Computed values

[r2SCAN] low-density a-InGaZnO₄ (ρ = 5.53 g/cm³), Ga atom (neighbours O at 1.86, 1.91, 2.02 and 2.05 Å; H at 1.72 Å; nearest metal Zn at 2.63 Å; 1.72 Å from the defect) at an O vacancy holding one H (charge +1; as H on metal; the missing O was bonded to 1 Ga and 3 Zn; nearest metals Ga at 1.9 Å, Zn at 2.1 Å, Zn at 2.7 Å, Zn at 3.3 Å and Zn at 3.4 Å) (remark: not checked against measurements; a learned potential made the glass; without the cell's charged background, about 0.2 eV higher per unit of positive charge; with the core hole its sign may differ): initial-state Ga 1s binding-energy shift (relative to its element's mean in the defect-free film) = 0.48 eV, initial-state Ga 1s binding-energy shift (relative to the same atom without the defect) = 0.32 eV